Simulation summary

MgH₂OCl₂ (space group Pnma), (100) surface, 4.4 Å thick film by HSE06 => film thickness measured between the outermost atomic centers 5.298 Å, shortest interatomic distance 0.960 Å
Ba₂SeH₂ (space group P3̄m1), (101̄1) surface, 13.9 Å thick film by HSE06 => film thickness measured between the outermost atomic centers 12.93 Å, shortest interatomic distance 2.471 Å
LiC₂HO₂ (space group P1̄), (010) surface, 4.7 Å thick film by PBEsol => film thickness measured between the outermost atomic centers 2.977 Å, shortest interatomic distance 1.094 Å
Fe₄Ni₅ (space group Immm), (010) surface, 13.2 Å thick film by PBEsol (remark: doubtful: a label or description may not fit the structure that was computed) => film thickness measured between the outermost atomic centers 12.00 Å